Computed values

r²SCAN+U gives CaMn2(P2O7)2 (No. 1) a second-order elastic constant C24 of 0.3 GPa, a second-order elastic constant C25 of -0.5 GPa, a second-order elastic constant C26 of 21.8 GPa, a second-order elastic constant C34 of -2.0 GPa, a second-order elastic constant C35 of 17.3 GPa and a second-order elastic constant C36 of 6.3 GPa.
DFT (r2SCAN) predicts that La3Y2In (No. 2) has a second-order elastic constant C24 of -0.5 GPa, a second-order elastic constant C25 of 1.4 GPa, a second-order elastic constant C26 of -3.5 GPa, a second-order elastic constant C34 of -3.2 GPa, a second-order elastic constant C35 of 0.1 GPa and a second-order elastic constant C36 of 1.7 GPa.
DFT (r2SCAN) predicts that ErCoSn (No. 62) has a second-order elastic constant C11 of 131 GPa, a second-order elastic constant C12 of 44.7 GPa, a second-order elastic constant C13 of 49.8 GPa, a second-order elastic constant C22 of 174 GPa, a second-order elastic constant C23 of 56.8 GPa and a second-order elastic constant C33 of 121 GPa.
DFT (r2SCAN) gives BaSr3 (No. 123) a second-order elastic constant C11 of 23.9 GPa, a second-order elastic constant C12 of -0.4 GPa, a second-order elastic constant C13 of 9.1 GPa, a second-order elastic constant C33 of 13.5 GPa, a second-order elastic constant C44 of 12.1 GPa and a second-order elastic constant C66 of 3.5 GPa.
DFT (r2SCAN) predicts that Ti2MnNiRh2Al2 (P-4m2) has a second-order elastic constant C11 of 344 GPa, a second-order elastic constant C12 of 112 GPa, a second-order elastic constant C13 of 147 GPa, a second-order elastic constant C33 of 299 GPa, a second-order elastic constant C44 of 116 GPa and a second-order elastic constant C66 of 82.5 GPa.
DFT (r2SCAN) gives NaLi2Cu2O4 (No. 12) a second-order elastic constant C46 of -21.8 GPa.
DFT (r2SCAN) gives BaLaAu2 (Pmn21) a second-order elastic constant C11 of 71.1 GPa, a second-order elastic constant C12 of 38.0 GPa, a second-order elastic constant C13 of 41.6 GPa, a second-order elastic constant C22 of 64.6 GPa, a second-order elastic constant C23 of 36.2 GPa and a second-order elastic constant C33 of 70.6 GPa.
r²SCAN+U predicts that FeOF (P42/m) has a second-order elastic constant C11 of 272 GPa, a second-order elastic constant C12 of 31.9 GPa, a second-order elastic constant C13 of 109 GPa, a second-order elastic constant C33 of 297 GPa, a second-order elastic constant C44 of 65.3 GPa and a second-order elastic constant C66 of 33.6 GPa.
DFT (r2SCAN) gives La2PdPt3Ga2 (No. 156) a second-order elastic constant C11 of 180 GPa, a second-order elastic constant C12 of 101 GPa, a second-order elastic constant C13 of 72.7 GPa, a second-order elastic constant C33 of 123 GPa, a second-order elastic constant C44 of 29.6 GPa and a second-order elastic constant C14 of -0.2 GPa.
DFT (r2SCAN) gives CsCl-type LaTl (No. 221) a second-order elastic constant C11 of 62.2 GPa, a second-order elastic constant C12 of 46.8 GPa and a second-order elastic constant C44 of 29.9 GPa.
r²SCAN+U predicts that mullite-type Bi2Fe2Al2O9 has a second-order elastic constant C44 of 67.7 GPa, a second-order elastic constant C55 of 50.4 GPa and a second-order elastic constant C66 of 84.2 GPa.
DFT (r2SCAN) predicts that Dy5(BO3)2F9 (No. 15) has a second-order elastic constant C46 of -10.4 GPa.
DFT (r2SCAN) predicts that Ti8C5 (No. 166) has a second-order elastic constant C11 of 371 GPa, a second-order elastic constant C12 of 102 GPa, a second-order elastic constant C13 of 74.3 GPa, a second-order elastic constant C33 of 258 GPa, a second-order elastic constant C44 of 38.1 GPa and a second-order elastic constant C14 of -35.3 GPa.
DFT (r2SCAN) predicts that potassium chromate (K2CrO4) (No. 62) (remark: elastically unstable) has a second-order elastic constant C11 of 64.6 GPa, a second-order elastic constant C12 of 19.9 GPa, a second-order elastic constant C13 of 19.1 GPa, a second-order elastic constant C22 of 44.4 GPa, a second-order elastic constant C23 of 17.2 GPa and a second-order elastic constant C33 of 52.3 GPa.
DFT (r2SCAN) gives MoFe2B4 (No. 71) a second-order elastic constant C11 of 555 GPa, a second-order elastic constant C12 of 150 GPa, a second-order elastic constant C13 of 117 GPa, a second-order elastic constant C22 of 466 GPa, a second-order elastic constant C23 of 147 GPa and a second-order elastic constant C33 of 502 GPa.
DFT (r2SCAN) gives Nb8Ru (No. 139) a second-order elastic constant C11 of 294 GPa, a second-order elastic constant C12 of 133 GPa, a second-order elastic constant C13 of 149 GPa, a second-order elastic constant C33 of 282 GPa, a second-order elastic constant C44 of 36.5 GPa and a second-order elastic constant C66 of 35.5 GPa.